Computed values

Crystal & Symmetry & Theory & Result & expt. \\
\hline
HfTiRh$_{2}$ & Fm$\bar{3}$m, #225 & r2SCAN meta-GGA & bare intraband plasma frequency ħω_p 6.10 eV; lowest bulk plasmon energy 12.15 eV; plasmonic quality factor −ε$_{1}$/ε$_{2}$ at 633 nm 0.04; solar absorptance α$_{s}$ (opaque) 41 %; daylight transmittance of a 10 nm film 47 %; average imaginary part of the interband relative permittivity (800–2500 nm) 20 & - \\
Ba$_{2}$Pt$_{3}$AuIn$_{4}$ & P$\bar{4}$m2, #115 & r2SCAN meta-GGA & average net Bader charge per Ba atom 1.34 e; average net Bader charge per Pt atom -1.28 e; average net Bader charge per Au atom -0.86 e; average net Bader charge per In atom 0.51 e & - \\
SrPuN$_{2}$ & P6$_{3}$/mmc, #194 & r2SCAN meta-GGA & enthalpy of formation -1.32 eV/atom & - \\
Ba2CeMg2Bi4 & C2/m & r²SCAN+rVV10 & Mg NQCC (absolute value) 2.55 MHz; highest Mg NQR frequency 0.719 MHz & - \\
CuSnAsSe3 & P21/m & r2SCAN meta-GGA & average volume of copper atoms by Bader partitioning 13.1 Å^3; average volume of tin atoms by Bader partitioning 23.9 Å^3; average volume of arsenic atoms by Bader partitioning 19.1 Å^3; average volume of selenium atoms by Bader partitioning 29.2 Å^3 & - \\
C6H9BrINO & P21/c & r²SCAN+rVV10 & number of electrons in occupied 2p states per N atom 3.9; VBM-referenced center of mass of the occupied N 2p partial DOS -8.04 eV; number of electrons in occupied 5p states per I atom 4.9; VBM-referenced center of mass of the occupied I 5p partial DOS -1.59 eV; number of electrons in occupied 4p states per Br atom 5.6; VBM-referenced center of mass of the occupied Br 4p partial DOS -1.09 eV & - \\
ZnPt(CN)$_{4}$ & P4$_{2}$/mcm, #132 & r2SCAN meta-GGA & number of electrons in occupied 3d states per Zn atom 9.9; VBM-referenced center of mass of the occupied Zn 3d partial DOS -4.21 eV; number of electrons in occupied 5d states per Pt atom 8.5; VBM-referenced center of mass of the occupied Pt 5d partial DOS -1.74 eV; number of electrons in occupied 2p states per C atom 2.5; VBM-referenced center of mass of the occupied C 2p partial DOS -2.96 eV & - \\
Sr$_{3}$CaS$_{4}$ & Cmmm, #65 & r²SCAN+rVV10 shifted to the HSE06 gap & long-wavelength refractive index 2.09; high-frequency dielectric constant ε$_{∞}$ 4.38; RI at 589 nm 2.17; long-wavelength birefringence 0.001; birefringence at a wavelength of 589 nm 0.001; Abbe coefficient 19 & - \\
Sr$_{4}$MgSi$_{2}$N$_{6}$ & Fddd, #70 & HSE06 hybrid DFT & computed bandgap 3.07 eV & - \\
Yb$_{2}$MnS$_{4}$ & Fd$\bar{3}$m, #227 & r2SCAN meta-GGA & ΔE$_{hull}$ 54 meV per atom; E$_{coh}$ 4.49 eV/atom; theoretical density 5.38 g/cm³; E$_{form}$ (SOC) -1.791 eV/atom; N(E$_{F}$) including spin-orbit coupling 0.71 per eV per atom & density = 5.36 g/cm³ (spinel) \\
Sr$_{2}$ZnPdO$_{5}$ & Cmc2$_{1}$, #36 & r2SCAN meta-GGA & average volume of strontium atoms by Bader partitioning 15.8 Å^3; average volume of zinc atoms by Bader partitioning 10.5 Å^3; average volume of palladium atoms by Bader partitioning 11.9 Å^3; average volume of oxygen atoms by Bader partitioning 13.1 Å^3 & - \\
TiMn$_{2}$Rh$_{3}$ & P4/mmm, #123 & r2SCAN meta-GGA & titanium 3d density of states at the Fermi energy per eV per titanium atom 0.36; manganese 3d density of states at the Fermi energy per eV per manganese atom 0.21; rhodium 4d density of states at the Fermi energy per eV per rhodium atom 0.31 & - \\
AgSbS$_{2}$ & P2/c, #13 & r²SCAN shifted to the HSE06 gap & computed blueshift of the absorption onset from the bandgap 0.12 eV; direct absorption onset at α = 10 μm⁻¹ 1.85 eV; direct absorption coefficient at 589 nm 15 per μm; theoretical maximum power conversion efficiency of a 0.5 μm thick solar cell from direct absorption 29.9 % & - \\
La$_{5}$SbSe$_{4}$ & I4/mmm, #139 & r²SCAN+rVV10 & lanthanum 5d density of states at the Fermi energy per eV per lanthanum atom 0.75; lanthanum 4f density of states at the Fermi energy per eV per lanthanum atom 0.19; antimony 5s density of states at the Fermi energy per eV per antimony atom 0.003; antimony 5p density of states at the Fermi energy per eV per antimony atom 0.088; selenium 4p density of states at the Fermi energy per eV per selenium atom 0.063 & - \\
Ba$_{2}$MnGaS$_{5}$ & Cmc2$_{1}$, #36 & r²SCAN+rVV10 & number of electrons in occupied 5p states per Ba atom 6.0; VBM-referenced center of mass of the occupied Ba 5p partial DOS -12.40 eV; number of electrons in occupied 3d states per Mn atom 5.3; VBM-referenced center of mass of the occupied Mn 3d partial DOS -3.35 eV; number of electrons in occupied 4s states per Ga atom 1.0; VBM-referenced center of mass of the occupied Ga 4s partial DOS -8.25 eV & - \\
KScS2 & P63/mmc & r2SCAN meta-GGA & first-neighbor distance r(Sc–S) 2.61 angstrom; first-neighbor distance r(K–S) 3.14 angstrom & - \\
In$_{5}$Te & Cmmm, #65 & r2SCAN meta-GGA & imaginary part of the interband dielectric function at 3 eV 11; imaginary part of the interband dielectric function at 5 eV 2.7 & - \\
Ca$_{2}$Rh$_{2}$Bi & C2/c, #15 & r2SCAN meta-GGA & average imaginary part of the interband relative permittivity (800–2500 nm) 29 & - \\
AuScSnSeS2 & Cmcm & r2SCAN meta-GGA & number of electrons in occupied 5d states per Au atom 9.5; VBM-referenced center of mass of the occupied Au 5d partial DOS -4.46 eV; number of electrons in occupied 3d states per Sc atom 1.6; number of electrons in occupied 5s states per Sn atom 1.8; VBM-referenced center of mass of the occupied Sn 5s partial DOS -6.34 eV; number of electrons in occupied 5p states per Sn atom 1.8 & - \\
La$_{4}$NiTe & P2$_{1}$/m, #11 & r2SCAN meta-GGA & ρλ along the worst axis 71.2 ×10⁻¹⁶ Ω m² & - \\
Ba$_{3}$Sb$_{2}$Se$_{7}$ & C2/c, #15 & r²SCAN+rVV10 & enthalpy of formation -1.38 eV/atom & - \\
Na$_{2}$YbWO$_{4}$(PO$_{4}$) & Ibca, #73 & r2SCAN meta-GGA & bandgap pressure coefficient α$_{P}$ 15.7 meV/GPa; computed band gap volume deformation potential -1.02 eV; computed derivative of the smallest direct gap with respect to ln V -0.94 eV; volume dependence of the magnetic moment, ∂ln m/∂ln V 0.02; bulk modulus −V(∂P/∂V) 65.2 GPa & - \\
SrCu$_{2}$Se$_{2}$ & P$\bar{3}$m1, #164 & r2SCAN meta-GGA & ΔE(VB1–VB2) 0.00 eV & - \\
Li$_{5}$GaO$_{4}$ & Pmmn, #59 & r2SCAN meta-GGA & electron effective mass 0.55 m_0 & - \\